- rhombohedral InBP₂ (R3m): revTPSS computed bandgap 0.00 eV
- tetragonal K₂ZrWSe₆ (P4/mmm): WC computed bandgap 0.00 eV
- cubic NiSb₃ (Im-3), under biaxial strain of -1.5% in the (110) plane: DFT (PBE) near-Fermi-level density of states (DOS, window half-width ≈ 0.4 eV) 0.518 states/eV per atom, energy relative to the unstrained structure 4.426 meV/atom, mean in-plane stress (negative in compression) -1.926 GPa
- TlAsF6 (R-3), on the lattice of KAsF6: DFT (LDA) computed bandgap 3.01 eV
- triclinic Ca₄HfN₄ (P-1): PBE0@PBE computed minimum direct energy gap 3.047 eV
- hexagonal Ta₃SnS₆ (P6₃/mcm), under biaxial strain of -3% in the (0001) plane: DFT (PBE) ε⊥ (normal to the (0001) plane) 1.495 %
- L12 YPt3 (Pm-3m): r2SCAN+SOC C44 95.17 GPa, Hill-averaged Poisson ratio 0.316, polycrystalline longitudinal elastic wave velocity vl 4.234 km/s, transverse sound velocity vt of the polycrystalline aggregate 2.198 km/s, Debye temperature from elastic constants 283.7 K
- trigonal ZrSi₃O₈ (P3m1): DFT (LDA) computed minimum direct energy gap 4.426 eV
- monoclinic In₂GaSe₃ (C2/m), under biaxial strain of -1.5% in the (001) plane: DFT (LDA) cell volume per atom 24.4 Å^3/atom
- monoclinic Ge₂Sb₂S₂Te₃ (Cm): DFT (LDA) (remark: doubtful: the gap is so narrow that the bands may be inverted) me* 0.13 m0
- W₂Mo₂S₅Se₃, 2D sheet: MS2 computed minimum direct energy gap 1.653 eV
- rhombohedral GeBiSbTe₄ (R3m), uniaxial [1-100] strain of +0.8%: rev-vdW-DF2 computed bandgap 0.00 eV; vs measured: unstrained GeBiSbTe4 (trigonal, R-3m): band gap = 0.2 eV